First-principles data

1. orthorhombic Ga2Pt2HfSr (space group Imm2, #44), P = 0.5 GPa: PBE D(E) averaged from about 0.2 eV below to about 0.2 eV above EF 0.585 states/eV per atom
2. rhombohedral SnZrPb2O6 (space group R3m, #160), P = 7.5 GPa: LDA cell length a 5.699 Å, c 14.07 Å, theoretical density 9.063 g/cc, ⟨dNN⟩ 2.087 Å, min. Pb–1NN distance 2.443 Å, maximum first-shell Pb–neighbour separation r_max 2.478 Å